DFT results

Compound & Case & Functional & Remark & Result \\
\hline
pristine GaN(10$\bar{1}$0) & ordered monolayer of the amine C6H7N (R-NH2 → RNH2*, R = phenyl) & r2SCAN+rVV10 on rev-vdW-DF2 geometries & this kind of calculation missed its lab check; at one density or more, protons moved, so the layer isn't quite the equation's product & surface density that minimises the energy per adsorbed molecule (2.43, 3.04 and 4.06 compared) 3.04 molecules/nm² \\
amorphous In-Zn oxide (In:Zn = 1:3) & O atom (bonded to 4 Zn; 3.18 Å from the defect) at an O vacancy (charge +2; the missing O was bonded to 1 In and 2 Zn; nearest metals Zn at 2.2 Å, In at 2.2 Å, Zn at 2.2 Å, Zn at 2.5 Å and Zn at 2.8 Å) & DFT (r2SCAN) & not checked against measurements; a learned potential made the glass; without the cell's charged background, about 0.2 eV higher per unit of positive charge; with the core hole its sign may differ & O 1s binding energy shift in the initial-state approximation, relative to the O mean in the pristine film 0.01 eV; initial-state contribution to the O 1s binding energy shift, referenced to the same atom with no defect present 0.04 eV \\